Computed values

thermal atomic layer deposition of Rh on Rh(111) using [RhCl(CO)2]2 and SiH4, doses: 10 Pa for 2 s then 100 Pa for 10 s, with 5 s purges
functional: a mean-field microkinetic model on optB88-vdW//rev-vdW-DF2 (worse than guessing on published processes)
remark: this model missed its lab check; the model has no sink for the precursor's carbon, so any that stays limits growth; some by-products' volatility is assumed; self-limited growth, with solid RhSi favoured
net growth per cycle (GPC) of Rh at 100 °C: 2.1 atoms/nm²